Simulation summary

α-Al$_2$O$_3$, Zr–N defect pair (Zr$_{Al}$–N$_{O}$), in its lowest form at each charge by DD-r²SCAN (remark: not checked against measurements) → relaxation volume of the defect with charge -1, electron chemical potential at the VBM 15.1 Å^3, charge-state -1 relaxation volume, Fermi level pinned to the conduction band edge 7.1 Å^3